First-principles data

According to r2SCAN, GaPt2Sc in I4/mmm has a phonon-limited basal-plane resistivity at room temperature of 48.40 micro-ohm cm, a phonon-induced electrical resistivity in the c direction at room temperature of 27.79 micro-ohm cm, an electron-phonon coupling parameter of 0.179 and a conduction-electron mean free path at room temperature of 12.34 nm.
According to r2SCAN, V2Ta2CN in P3m1 (with the lattice vectors of Ta2Nb2CN) has a phonon-limited basal-plane resistivity at room temperature of 45.70 micro-ohm cm, a phonon-induced electrical resistivity in the c direction at room temperature of 40.05 micro-ohm cm, an electron-phonon coupling parameter of 0.569 and a conduction-electron mean free path at room temperature of 3.526 nm.
At the r2SCAN level, TiSc4O4 in I4/m (with the lattice vectors of Sc4TiN4) (remark: doubtful) shows a phonon-limited basal-plane resistivity at room temperature of 111.1 micro-ohm cm, a phonon-induced electrical resistivity in the c direction at room temperature of 258.7 micro-ohm cm, an electron-phonon coupling parameter of 1.268 and a conduction-electron mean free path at room temperature of 1.244 nm.
According to r2SCAN, ScHfN2 in P63/mmc has a phonon-limited basal-plane resistivity at room temperature of 26.57 micro-ohm cm, a phonon-induced electrical resistivity in the c direction at room temperature of 13.27 micro-ohm cm, an electron-phonon coupling parameter of 0.469 and a conduction-electron mean free path at room temperature of 6.843 nm.
According to r2SCAN, Ti4CN3 in R-3m has a phonon-limited basal-plane resistivity at room temperature of 17.59 micro-ohm cm, a phonon-induced electrical resistivity in the c direction at room temperature of 20.78 micro-ohm cm, an electron-phonon coupling parameter of 0.610 and a conduction-electron mean free path at room temperature of 4.790 nm.
According to PBEsol, ordered Hf0.5Zr1.5Zn in P4mm (with the lattice vectors of HfZr3Au2) has a phonon-limited basal-plane resistivity at room temperature of 54.08 micro-ohm cm, a phonon-induced electrical resistivity in the c direction at room temperature of 93.41 micro-ohm cm, an electron-phonon coupling parameter of 0.773 and a conduction-electron mean free path at room temperature of 2.101 nm.
At the r2SCAN level, Mg3TiRh4 in R-3m shows a phonon-limited basal-plane resistivity at room temperature of 6.281 micro-ohm cm, a phonon-induced electrical resistivity in the c direction at room temperature of 7.272 micro-ohm cm, an electron-phonon coupling parameter of 0.160 and a conduction-electron mean free path at room temperature of 17.96 nm.
According to r2SCAN, WTi2B2 in P4/mbm has a phonon-limited basal-plane resistivity at room temperature of 17.25 micro-ohm cm, a phonon-induced electrical resistivity in the c direction at room temperature of 7.694 micro-ohm cm, an electron-phonon coupling parameter of 0.342 and a conduction-electron mean free path at room temperature of 8.769 nm.
At the r2SCAN level, AuCu5Ga2 in I4/mmm shows a phonon-limited basal-plane resistivity at room temperature of 6.525 micro-ohm cm, a phonon-induced electrical resistivity in the c direction at room temperature of 8.222 micro-ohm cm, an electron-phonon coupling parameter of 0.400 and a conduction-electron mean free path at room temperature of 12.00 nm.
At the r2SCAN level, Pt3Y2Si in R-3m shows a phonon-limited basal-plane resistivity at room temperature of 29.26 micro-ohm cm, a phonon-induced electrical resistivity in the c direction at room temperature of 10.07 micro-ohm cm, an electron-phonon coupling parameter of 0.322 and a conduction-electron mean free path at room temperature of 9.034 nm.
According to r2SCAN, Sr5Mg in P4/mmm has a phonon-limited basal-plane resistivity at room temperature of 28.27 micro-ohm cm, a phonon-induced electrical resistivity in the c direction at room temperature of 31.18 micro-ohm cm, an electron-phonon coupling parameter of 0.230 and a conduction-electron mean free path at room temperature of 8.356 nm.
According to r2SCAN, PdCaSiN in P4/nmm has a phonon-limited basal-plane resistivity at room temperature of 22.72 micro-ohm cm, a phonon-induced electrical resistivity in the c direction at room temperature of 50.97 micro-ohm cm, an electron-phonon coupling parameter of 0.384 and a conduction-electron mean free path at room temperature of 10.05 nm.
According to r2SCAN, Ti4RuPd in P4/mmm has a phonon-limited basal-plane resistivity at room temperature of 18.29 micro-ohm cm, a phonon-induced electrical resistivity in the c direction at room temperature of 31.72 micro-ohm cm, an electron-phonon coupling parameter of 0.313 and a conduction-electron mean free path at room temperature of 6.830 nm.
At the PBEsol level, dihafnium silicide (Hf2Si) in P6_3/mmc shows a phonon-limited basal-plane resistivity at room temperature of 53.52 micro-ohm cm, a phonon-induced electrical resistivity in the c direction at room temperature of 20.55 micro-ohm cm, an electron-phonon coupling parameter of 0.216 and a conduction-electron mean free path at room temperature of 9.213 nm.
According to r2SCAN, Al6CuIr in P4/mmm has a phonon-limited basal-plane resistivity at room temperature of 12.49 micro-ohm cm, a phonon-induced electrical resistivity in the c direction at room temperature of 11.41 micro-ohm cm, an electron-phonon coupling parameter of 0.433 and a conduction-electron mean free path at room temperature of 10.14 nm.
According to r2SCAN, ZnNi5Se in P4/mmm (remark: doubtful) has a phonon-limited basal-plane resistivity at room temperature of 37.38 micro-ohm cm, a phonon-induced electrical resistivity in the c direction at room temperature of 31.80 micro-ohm cm, an electron-phonon coupling parameter of 0.117 and a conduction-electron mean free path at room temperature of 14.91 nm.
According to PBEsol, LiHf in P4/nmm has a phonon-limited basal-plane resistivity at room temperature of 28.88 micro-ohm cm, a phonon-induced electrical resistivity in the c direction at room temperature of 33.59 micro-ohm cm, an electron-phonon coupling parameter of 0.329 and a conduction-electron mean free path at room temperature of 6.273 nm.
At the PBEsol level, AlCu5 in P-62m shows a phonon-limited basal-plane resistivity at room temperature of 3.852 micro-ohm cm, a phonon-induced electrical resistivity in the c direction at room temperature of 2.974 micro-ohm cm, an electron-phonon coupling parameter of 0.195 and a conduction-electron mean free path at room temperature of 24.39 nm.
At the PBEsol level, Rh3Pt in P4/mmm (with the lattice vectors of PtAu3) shows a phonon-limited basal-plane resistivity at room temperature of 16.65 micro-ohm cm, a phonon-induced electrical resistivity in the c direction at room temperature of 20.49 micro-ohm cm, an electron-phonon coupling parameter of 0.667 and a conduction-electron mean free path at room temperature of 2.963 nm.
At the PBEsol level, In3Te in R-3m shows a phonon-limited basal-plane resistivity at room temperature of 24.88 micro-ohm cm, a phonon-induced electrical resistivity in the c direction at room temperature of 20.86 micro-ohm cm, an electron-phonon coupling parameter of 0.837 and a conduction-electron mean free path at room temperature of 6.115 nm.
At the r2SCAN level, NiNbGe in I4/mmm shows a phonon-limited basal-plane resistivity at room temperature of 52.41 micro-ohm cm, a phonon-induced electrical resistivity in the c direction at room temperature of 26.63 micro-ohm cm, an electron-phonon coupling parameter of 0.278 and a conduction-electron mean free path at room temperature of 4.267 nm.
According to PBEsol, Y4Sn2N in I4/mmm (on the lattice of Y4Ge2N) has a phonon-limited basal-plane resistivity at room temperature of 83.42 micro-ohm cm, a phonon-induced electrical resistivity in the c direction at room temperature of 66.90 micro-ohm cm, an electron-phonon coupling parameter of 0.466 and a conduction-electron mean free path at room temperature of 3.172 nm.
According to r2SCAN, Ni3Ta in P6_3/mmc has a phonon-limited basal-plane resistivity at room temperature of 34.02 micro-ohm cm, a phonon-induced electrical resistivity in the c direction at room temperature of 33.18 micro-ohm cm, an electron-phonon coupling parameter of 0.390 and a conduction-electron mean free path at room temperature of 6.706 nm.
At the r2SCAN level, MoTa7 in P4/mmm shows a phonon-limited basal-plane resistivity at room temperature of 15.24 micro-ohm cm, a phonon-induced electrical resistivity in the c direction at room temperature of 16.01 micro-ohm cm, an electron-phonon coupling parameter of 0.872 and a conduction-electron mean free path at room temperature of 3.567 nm.
At the r2SCAN level, RhPdY2 in P4/mmm shows a phonon-limited basal-plane resistivity at room temperature of 11.43 micro-ohm cm, a phonon-induced electrical resistivity in the c direction at room temperature of 9.738 micro-ohm cm, an electron-phonon coupling parameter of 0.283 and a conduction-electron mean free path at room temperature of 11.42 nm.
According to r2SCAN, CuAu4 in I4/mmm has a phonon-limited basal-plane resistivity at room temperature of 3.105 micro-ohm cm, a phonon-induced electrical resistivity in the c direction at room temperature of 3.656 micro-ohm cm, an electron-phonon coupling parameter of 0.219 and a conduction-electron mean free path at room temperature of 27.73 nm.
At the r2SCAN level, lanthanum digermanide (LaGe2) in R-3m shows a phonon-limited basal-plane resistivity at room temperature of 35.36 micro-ohm cm, a phonon-induced electrical resistivity in the c direction at room temperature of 65.94 micro-ohm cm, an electron-phonon coupling parameter of 0.497 and a conduction-electron mean free path at room temperature of 4.186 nm. Experiment gives LaGe2 (phase not stated) a resistivity of 87 μΩ cm (298 K).
According to r2SCAN, AgPdLaMg in R3m has a phonon-limited basal-plane resistivity at room temperature of 17.70 micro-ohm cm, a phonon-induced electrical resistivity in the c direction at room temperature of 46.14 micro-ohm cm, an electron-phonon coupling parameter of 0.407 and a conduction-electron mean free path at room temperature of 7.336 nm.
At the PBEsol level, InAg3 in I4/mmm shows a phonon-limited basal-plane resistivity at room temperature of 4.767 micro-ohm cm, a phonon-induced electrical resistivity in the c direction at room temperature of 5.027 micro-ohm cm, an electron-phonon coupling parameter of 0.297 and a conduction-electron mean free path at room temperature of 19.25 nm.
At the r2SCAN level, Ni2PdIrGe2 in P4mm shows a phonon-limited basal-plane resistivity at room temperature of 35.84 micro-ohm cm, a phonon-induced electrical resistivity in the c direction at room temperature of 37.37 micro-ohm cm, an electron-phonon coupling parameter of 0.357 and a conduction-electron mean free path at room temperature of 4.954 nm.
According to r2SCAN, Al5Ir in I4/mcm has a phonon-limited basal-plane resistivity at room temperature of 54.08 micro-ohm cm, a phonon-induced electrical resistivity in the c direction at room temperature of 62.09 micro-ohm cm, an electron-phonon coupling parameter of 0.355 and a conduction-electron mean free path at room temperature of 6.232 nm.
According to r2SCAN, RuPt2Zn in I-4m2 has a phonon-limited basal-plane resistivity at room temperature of 45.02 micro-ohm cm, a phonon-induced electrical resistivity in the c direction at room temperature of 68.09 micro-ohm cm, an electron-phonon coupling parameter of 0.403 and a conduction-electron mean free path at room temperature of 4.415 nm.